Formula, Space group, System, Method, Result
C6H18N4O4, #14, -, r2SCAN+rVV10, bandgap pressure coefficient α_P -12.2 meV/GPa; computed bandgap volume deformation potential α_V 0.19 eV; computed derivative of the smallest direct gap with respect to ln V -0.17 eV; bulk modulus (K) 15.5 GPa
Mg3RhPt2, #123, -, r²SCAN, electric field gradient (EFG) V_zz at rhodium nuclei 1.84 ×10²¹ V/m²; electric field gradient asymmetry η at the rhodium nucleus 0.00
LaScIn, #129, -, r²SCAN, shear modulus 16.4 GPa; elastic modulus 44.4 GPa; Poisson's ratio σ 0.35; crystal density 5.48 g/cm3; bulk modulus (K) 50.0 GPa; universal elastic anisotropy index 2.5
GdCuO3, #62, recoil-free γ-ray resonance absorption by gadolinium-155, r²SCAN, Gd IS (vs. SmPd3 source) 0.53 mm/s; eQV_zz(Gd) 4.00 mm/s; electric field gradient (EFG) V_zz at gadolinium nuclei 9.08 ×10²¹ V/m²; electric field gradient asymmetry η at the gadolinium nucleus 0.53
Sr6Au5Bi, #65, -, r²SCAN, ratio of absorption cross-section to particle volume for a small sphere suspended in water at wavelengths of 400 to 700 nm 32 μm²/μm³; ratio of absorption cross-section to particle volume for a small sphere suspended in water at wavelengths of 700 to 1350 nm 7.8 μm²/μm³
LaCu2Sb2O4S2, #139, -, r2SCAN+rVV10, ratio of absorption cross-section to particle volume for a small sphere suspended in water at wavelengths of 400 to 700 nm 7.6 μm²/μm³; ratio of absorption cross-section to particle volume for a small sphere suspended in water at wavelengths of 700 to 1350 nm 3.2 μm²/μm³
CrRhCl6, C2, -, r2SCAN+U+rVV10, computed energy band gap 2.02 eV
Tl3(CO3)F, #176, -, r2SCAN shifted to the HSE06 gap, refractive index in the long-wavelength limit 2.06; high-frequency relative permittivity 4.23; real part of the complex refractive index at 589 nm 2.13; Δn (long-wavelength limit) 0.148; 589 nm birefringence 0.168; Abbe no. 19